Simulation summary

1. a-GaZnO (Ga:Zn = 5:1), O atom (bonded to 3 Ga; 2.87 Å from the defect) at an O vacancy holding one H (charge -1; as H on metal; the missing O was bonded to 2 Ga and 2 Zn; nearest metals Zn at 1.6 Å, Ga at 1.8 Å, Ga at 2.1 Å, Zn at 2.2 Å and Ga at 3.2 Å): DFT (r2SCAN) (remark: such values missed their lab check; a learned potential made the glass; metals trap two of the electrons) oxygen-17 quadrupolar coupling C_Q 5.75 MHz, asymmetry parameter of the nuclear quadrupole interaction 0.17
2. amorphous In-Ga-Zn-O (In:Ga:Zn = 5:1:3), O atom (bonded to 2 In and 2 Zn; 3.20 Å from the defect) at interstitial H (charge -1; as a hydroxyl; nearest metals Zn at 2.6 Å, Zn at 2.6 Å, In at 2.6 Å, In at 2.6 Å and Ga at 2.7 Å): LAK on r2SCAN geometries (remark: such values missed their lab check; a learned potential made the glass; metals trap two of the electrons, and in HSE06 such forms are almost never as stable as charge +1; includes a lasting rearrangement of the glass) oxygen-17 quadrupolar coupling C_Q -0.42 MHz
3. a-InZnO (In:Zn = 2:1), O atom (bonded to 3 In and 1 Zn; 3.40 Å from the defect) at interstitial H (charge -1; as a hydroxyl; nearest metals Zn at 2.3 Å, Zn at 2.4 Å, Zn at 2.7 Å, In at 2.7 Å and In at 3.0 Å): DFT (r2SCAN) (remark: such values missed their lab check; a learned potential made the glass; it may ionize in a larger cell; metals trap two of the electrons, and in HSE06 such forms are almost never as stable as charge +1) oxygen-17 quadrupolar coupling C_Q -1.52 MHz, asymmetry parameter of the nuclear quadrupole interaction 0.76
4. a-InGaO (In:Ga = 2:1), O atom (bonded to 2 In and 2 Ga; 2.70 Å from the defect) at interstitial H (charge -1; as H on metal; nearest metals Ga at 1.7 Å, In at 2.2 Å, In at 2.8 Å, Ga at 2.9 Å and Ga at 3.1 Å): LAK on r2SCAN geometries (remark: such values missed their lab check; a learned potential made the glass; the structure isn't a minimum in HSE06; usually not the lowest form at this charge; the sign means little, as η is near 1) oxygen-17 quadrupolar coupling C_Q -2.80 MHz
5. amorphous Ga2O3, O atom (bonded to 3 Ga at 1.80 to 1.96 Å), defect-free, quenched sample 8: DFT (r2SCAN) (remark: such values missed their lab check; a learned potential made the glass) oxygen-17 quadrupolar coupling C_Q 5.22 MHz, asymmetry parameter of the nuclear quadrupole interaction 0.54
6. amorphous In-Ga-Zn-O (In:Ga:Zn = 1:3:2), O atom (neighbours Ga at 1.82 Å (which has 3 O), Ga at 1.91 Å (4 O), Zn at 1.96 Å (4 O); 2.69 Å from the defect) at an O vacancy with one H 2.2 Å away (charge -1; as H on metal; the missing O was bonded to 3 Ga; the metals nearest to the vacant site are Ga at 1.6 Å, Ga at 1.6 Å, Ga at 2.5 Å, Ga at 3.2 Å and Ga at 3.3 Å): LAK on r2SCAN geometries (remark: such values missed their lab check; a learned potential made the glass; metals trap two of the electrons, and in HSE06 such forms are almost never as stable as charge +1) oxygen-17 quadrupolar coupling C_Q 3.60 MHz, asymmetry parameter of the nuclear quadrupole interaction 0.44
7. a-InGaO (In:Ga = 1:5), O atom (bonded to 1 In and 1 Ga; to 1 In and 2 Ga without the defect; 2.45 Å from the defect) at an O vacancy with two H 4.2 and 7.2 Å away (charge +2; as one H on metal and a hydroxyl; the missing O was bonded to 3 Ga; the metals nearest to the vacant site are Ga at 1.9 Å, Ga at 2.2 Å, Ga at 2.3 Å, Ga at 3.0 Å and Ga at 3.0 Å): HSE06 on r2SCAN geometries (remark: such values missed their lab check; a learned potential made the glass) oxygen-17 quadrupolar coupling C_Q 5.75 MHz
8. a-InZnO (In:Zn = 5:1), O atom (bonded to 2 In and 1 Zn; 3.31 Å from the defect) at an O vacancy holding one H (charge -1; as H on metal; the missing O was bonded to 4 In; nearest metals In at 1.7 Å, In at 2.4 Å, In at 2.4 Å, In at 2.8 Å and Zn at 3.4 Å): LAK on r2SCAN geometries (remark: such values missed their lab check; a learned potential made the glass; metals trap two of the electrons, and in HSE06 such forms are almost never as stable as charge +1) oxygen-17 quadrupolar coupling C_Q 4.06 MHz
9. a-GaZnO (Ga:Zn = 2:1), O atom (bonded to 2 Ga and 1 Zn; 2.96 Å from the defect) at an O vacancy holding one H (charge +1; as H on metal; the missing O was bonded to 2 Ga and 1 Zn; nearest metals Zn at 1.7 Å, Ga at 1.8 Å, Ga at 3.1 Å, Ga at 3.3 Å and Ga at 3.3 Å): DFT (r2SCAN) (remark: such values missed their lab check; a learned potential made the glass) oxygen-17 quadrupolar coupling C_Q 5.54 MHz, asymmetry parameter of the nuclear quadrupole interaction 0.45
10. amorphous In-Ga oxide (In:Ga = 1:2), O atom (bonded to 1 In and 2 Ga; 2.53 Å from the defect) at an O vacancy holding one H (charge +1; as H on metal; the missing O was bonded to 3 Ga; nearest metals Ga at 1.6 Å, Ga at 2.8 Å, Ga at 2.9 Å, In at 3.1 Å and Ga at 3.5 Å): HSE06 on r2SCAN geometries (remark: such values missed their lab check; a learned potential made the glass) oxygen-17 quadrupolar coupling C_Q 5.20 MHz
11. a-InGaO (In:Ga = 1:1), O atom (neighbours Ga at 1.96 Å (which has 5 O), In at 2.17 Å (5 O), In at 2.19 Å (5 O), In at 2.37 Å (6 O); 2.93 Å from the defect) at interstitial H (charge -1; as H on metal; nearest metals In at 1.7 Å, Ga at 2.7 Å, In at 2.8 Å, Ga at 2.8 Å and Ga at 3.4 Å): LAK on r2SCAN geometries (remark: such values missed their lab check; a learned potential made the glass; usually not the lowest form at this charge) oxygen-17 quadrupolar coupling C_Q 3.57 MHz, asymmetry parameter of the nuclear quadrupole interaction 0.51
12. amorphous In-Ga-Zn-O (In:Ga:Zn = 3:2:1), O atom (bonded to 3 In and 1 Ga; 3.19 Å from the defect) at an O vacancy holding one H (charge -1; as H on metal; the missing O was bonded to 1 In, 1 Ga and 1 Zn; nearest metals Zn at 1.9 Å, Ga at 1.9 Å, In at 2.2 Å, Ga at 3.2 Å and In at 3.7 Å): DFT (r2SCAN) (remark: such values missed their lab check; a learned potential made the glass; metals trap two of the electrons, and in HSE06 such forms are almost never as stable as charge +1; the sign means little, as η is near 1) oxygen-17 quadrupolar coupling C_Q -3.08 MHz, asymmetry parameter of the nuclear quadrupole interaction 0.94
13. amorphous In-Ga-Zn-O (In:Ga:Zn = 2:1:3), O atom (bonded to 2 In and 2 Zn; 2.96 Å from the defect) at interstitial H (charge +1; as a hydroxyl; nearest metals Zn at 2.4 Å, Zn at 2.4 Å, In at 2.5 Å, In at 2.6 Å and In at 2.7 Å): HSE06 on r2SCAN geometries (remark: such values missed their lab check; a learned potential made the glass) oxygen-17 quadrupolar coupling C_Q 4.14 MHz
14. a-InZnO (In:Zn = 1:2), O atom (bonded to 4 Zn at 1.92 to 2.07 Å), pristine, quenched model 5: DFT (r2SCAN) (remark: such values missed their lab check; a learned potential made the glass) oxygen-17 quadrupolar coupling C_Q -1.48 MHz, asymmetry parameter of the nuclear quadrupole interaction 0.74
15. amorphous In-Ga-Zn-O (In:Ga:Zn = 1:4:1), O atom (bonded to 1 In, 2 Ga and 1 Zn at 1.81 to 2.42 Å), pristine, quenched model 6: DFT (r2SCAN) (remark: such values missed their lab check; a learned potential made the glass) oxygen-17 quadrupolar coupling C_Q 4.09 MHz, asymmetry parameter of the nuclear quadrupole interaction 0.86
16. amorphous In2O3, O atom (bonded to 4 In; 3.35 Å from the defect) at interstitial H (charge -1; as a hydroxyl; nearest metals In at 2.5 Å, In at 2.6 Å, In at 2.8 Å, In at 2.8 Å and In at 3.0 Å): LAK on r2SCAN geometries (remark: such values missed their lab check; a learned potential made the glass; it may ionize in a larger cell; metals trap two of the electrons, and in HSE06 such forms are almost never as stable as charge +1; includes a lasting rearrangement of the glass) oxygen-17 quadrupolar coupling C_Q -2.62 MHz